Simulation summary

crystal & symmetry & theory & remark & excess enthalpy over a mechanical mixture of P21/m As$_2$SSeBr$_2$ and P21/m As$_2$SSeCl$_2$ [meV per atom] \\
\hline
As2SSeBrCl & Pm & DFT-LDA & doubtful: it includes the strain energy of another functional's geometry & 2.616 \\
As$_4$S$_2$Se$_2$BrCl$_3$ & Pm & PBE+D3(BJ) & - & 0.335 \\